DFT results

| Crystal | Space group | System | Theory | Remark | Result |
|---|---|---|---|---|---|
| Si | - | (Au_Si–Sb_Si) defect complex, charge -1, spin 1/2, about Cs symmetry, nucleus: Au with 3 Si at 2.35 to 2.37 Å and 1 Sb at 2.64 Å, part of the defect and with the most spin | DD-PBE0 on HSE06 geometries | transition-metal guests' couplings missed their lab check; the orbital term is left out, and may be large | isotropic ¹⁹⁷Au hyperfine coupling a -30.8 MHz; axial ¹⁹⁷Au hyperfine coupling b (A∥ = a + 2b) 18.8 MHz |
| Mo-for-Al substitution at the NiAl(110)‖bcc-Ta(110) coincidence interface | - | ground-state site, 1 solute atom / 0.70 nm², 2:3 surface-cell match, in-plane rotation 0°, strain in Ta 0.1% and 0.1% | r²SCAN | an idealized interface, with no sites tried inside the Ta | shortest Mo-Ni distance from the solute 2.49 Å; shortest Mo-Ta distance from the solute 2.56 Å; shortest Mo-Al distance from the solute 2.86 Å; Bader charge of the Mo solute 0.07 e; Hirshfeld magnetic moment of the Mo solute 0.00 μB; Voronoi volume of the Mo solute 13.7 Å³ |
| amorphous SiO2 with 4.1 OH/nm² | - | band of the Si-O stretch of O bonded to Hf and Si (mixed with the Si-O stretch of OH bonded to Si; the lower in wavenumber of 2 such; one mode per cell) at the reacting site before the step (O)2Hf(NEtMe)2* + H2O → (O)2Hf(NEtMe)(OH)* + HNEtMe (earlier: Hf(NEtMe)4 binds at O-H and loses NEtMe as HNEtMe, then the grafted group loses NEtMe as HNEtMe to another O-H), 1.5 nm² supercell | r2SCAN+rVV10 | not checked against measurements; one small patch, and a learned potential made the glass | infrared intensity (per cell, field normal to the surface) 52 km/mol |
| W | Im-3m | Nb migration by the vacancy mechanism, path: the lowest for long-range travel, on W's site, paired with a vacancy of W | RPBE | the same calculation in PBEsol missed its lab check | lowest principal value of the saddle's elastic dipole less the ground state's orientation average (positive if it expands the crystal) -4.5 eV; middle principal value of the saddle's elastic dipole less the ground state's orientation average (positive if it expands the crystal) 4.1 eV; highest principal value of the saddle's elastic dipole less the ground state's orientation average (positive if it expands the crystal) 4.6 eV |
| amorphous indium gallium zinc oxide with an atomic ratio of In:Ga:Zn = 2:1:3 | - | O atom (bonded to 2 In, 1 Ga and 1 Zn; 3.44 Å from the defect) at interstitial H (charge +1; as a hydroxyl; nearest metals In at 2.5 Å, In at 2.6 Å, Ga at 2.6 Å, Zn at 2.7 Å and In at 2.7 Å) | r²SCAN | not checked against measurements; a learned potential made the glass; without the cell's charged background, about 0.2 eV higher per unit of positive charge; with the core hole its sign may differ | initial-state O 1s binding-energy shift (relative to its element's mean in the defect-free film) 0.12 eV; initial-state O 1s binding-energy shift (relative to the same atom without the defect) 0.11 eV |
| bare hexagonal La2O3(0001) | - | ordered monolayer of the phosphonic acid C18H39O3P (R-PO(OH)2 → RPO3H* + H*, R = octadecyl, H* on a surface anion) | r2SCAN+rVV10 on rev-vdW-DF2 geometries | not checked against measurements; a small difference, which magnifies errors; at one density or more, protons moved, so the layer isn't quite the equation's product; at one density or more, includes a rearrangement of the surface | reaction energy per added molecule (on going from 2.99 to 3.74 per nm², negative if favourable) -4.8 eV; reaction energy per added molecule (on going from 3.74 to 4.99 per nm², negative if favourable) -0.3 eV |
| reaction Ir(cod)(Cp)* → Ir(Cp)* + cod* on Ir(211) precovered with 7.7 O per nm² | - | 1.82 nm² cell, cod: 1,5-cyclooctadiene | harmonic transition-state theory on rev-vdW-DF2 | this method missed its lab check on clean surfaces' barriers; any barrier to entering the layer is left out; may be too fast, as any rise to the separated fragments isn't counted | log10 of the reaction probability per collision from the gas (300 °C, if the layer doesn't block it) -2.9 |
| normal Si-O bond close to the Si(001)/Si4O5N2 interface | - | 1.4 Å into the amorphous Si4O5N2 from interface 1, total charge 0, reaction: among the atoms of Si-O + H2O, a step that breaks O-H and forms Si-O and O-H | HISS | one path at one site in one model; an end point may not be fully relaxed; not checked against measurements | energy of the initial state relative to the neutral site alone and H2O in the gas -0.21 eV; energy of the final state relative to the neutral site alone and H2O in the gas 0.63 eV |
| monoclinic-phase HfO2(001) capacitor with Ti3AlC(001) electrodes | - | O atom (bonded to 3 Hf at 2.01 to 2.12 Å; 2.9 Å from the defect's centre; 3.4 Å into the monoclinic HfO2(001) from the electrode's outer plane) at N on O's site (1.7 Å into the monoclinic HfO2(001) from the electrode's outer plane) in a stack | r2SCAN ΔSCF | atoms' shifts narrowly missed their lab check; one small model of the interface; atoms move off their sites; the stack's own moments are left out; the oxide's binding energies are probably too high | core-level O 1s binding energy (from the Fermi level, calibrated to one measured line) 531.16 eV |
| planar-constrained hexagonal h-AlN with 16.7% of the cations replaced by Li and 16.7% by P | - | zero stress, one Al32Li8P8N48 special quasirandom structure (SQS) | GGA-PBEsol | not checked against measurements | lattice constant a 3.295 Å; lattice constant c 4.086 Å |
| diffusion of the pair of substitutional Sn and a vacancy on Si sites along the (011) twin boundary in C54 TiSi2 | - | taking a as the shortest and c as the longest cell axis | GGA-PBEsol | not checked against measurements | migration barrier (along [100]) 1.75 eV; migration barrier (along [01-1]) 1.75 eV; migration barrier in the easiest direction minus the bulk's 0.82 eV; migration barrier in the easiest direction minus the bulk's, plus the segregation energy -0.30 eV |
| Ge at the Σ11 (332) symmetric tilt grain boundary about [1-10] in bcc Mo | - | solute coverage of one atom per 0.93 nm² | r²SCAN | not checked against measurements | free-surface segregation energy from a substitutional site in bulk Mo (negative if bound) (solute at its most stable site on either fracture surface) -1.98 eV |
| (010) β-Ga2O3 hydroxylated to 5.8 bridging and 5.8 terminal OH/nm² | - | Cl atom (in Cl3Ti; bonded to Ti; accepting an H bond from O) of the adsorbed product of the step O-H* + TiCl4 → O-TiCl3* + HCl, adsorption density 0.73 nm⁻² | PBEsol ΔSCF on r2SCAN+rVV10 geometries | its lab check passed, but had no case like this; the product may have lower forms | core-level Cl 2p3/2 binding energy (from the vacuum level of the adsorbate-free surface, calibrated to one measured line) 203.93 eV |
| RuO2/o-Hf0.5Zr0.5O2/RuO2 stack in short circuit ((001)-oriented Pca2_1 film, O-terminated (100) electrodes) | - | 8 cation planes thick, ordered alloy, rutile RuO2 strained to fit the film, abrupt single-domain model, polarization counted from cubic fluorite, with 1/2 H added for each outermost cation at its top interface, polarized toward the top interface, planes counted from the interface that the polarization points away from | r2SCAN+rVV10 | not checked against measurements; an electrode reconstructed | mean cation Bader charge in cation plane 7 2.67 e; mean cation Bader charge in cation plane 8 2.62 e |
| cubic ordered In0.75Al0.25As | P-43m | Mn_In defect, ordered phase of the alloy | r2SCAN+rVV10 | - | Bader charge of the Mn atom (defect charge 0) 0.95 e; Bader charge of the Mn atom (defect charge -1) 0.95 e |
| (0001)-oriented AlN with three-quarters of a monolayer of fluorine atoms, referenced to the topmost aluminum layer | - | surface Al atom (bonded to 3 N and F; 1.8 Å below the adsorbate-free surface's top heavy atom; one of 2 alike) beside intact adsorbed EtOH, adsorption density 1.00 nm⁻² | r2SCAN+rVV10 | the slab has an unscreened polarization field; a bond of the surface opens | shortest bond length Al-N 1.86 Å; longest bond length Al-N 1.93 Å; bond length Al-F 1.95 Å |